First-principles data

Within RPBE//r2SCAN+rVV10, the reaction SiH3Cl(g) → SiH3* + Cl* (dissociative adsorption) at two neighbouring top atoms (bare Si and bare Si) on H-covered Si(111) surface, apart from the reacting sites (1.15 nm² surface cell) (remark: not checked against measurements) is found to have a pre-reaction adsorption energy, negative when bound of 0.16 eV and a ΔE_rxn from the separated reactants to the product of -2.01 eV.